Calculated properties

compound, case, functional, remark, local s spin magnetization inside the PAW sphere [electrons], p component of the local spin magnetization in the PAW sphere [electrons], d-projected spin population within the atomic PAW sphere [electrons]
amorphous InGaZnO4 (cooled at 270 K/ps), "Zn atom (neighbours O at 1.93, 1.97 and 1.98 Å; nearest metal Ga at 2.93 Å; 1.94 Å from the defect) at an O vacancy (charge +1; the missing O was bonded to 1 In and 2 Zn; nearest metals Zn at 1.9 Å, Zn at 2.0 Å, In at 2.7 Å, Ga at 3.6 Å and Zn at 3.6 Å)", LAK on r²SCAN geometries, a learned potential made the glass; this form is never the stable one in HSE06, 0.056, 0.048, 0.000